{"formula": "Mo₂FeNi", "sg": "P4/mmm", "xc": "r2SCAN", "magnetic moment at the Mo site [μB]": -0.25, "magnetic moment at the Fe site [μB]": 2.38, "magnetic moment at the Ni site [μB]": -0.33}
{"formula": "InV₂Cl₆", "sg": "P3̄1m", "xc": "r2SCAN+U+rVV10", "magnetic moment at the In site [μB]": -0.25, "magnetic moment at the V site [μB]": 2.39, "magnetic moment at the Cl site [μB]": -0.04}
{"formula": "CsBaNiCl₆", "sg": "I4̄m2", "xc": "r2SCAN+U+rVV10", "magnetic moment at the Ni site [μB]": 1.23}
{"formula": "CaEu(CN₂)Cl₂", "sg": "Cm", "xc": "r2SCAN", "magnetic moment at the Eu site [μB]": 6.77}